DFT results

| formula | space group | method | calculated Eg (direct) [eV] |
|---|---|---|---|
| Rb3K3TeS2Se3 | R3 | DFT-LDA | 0.901 |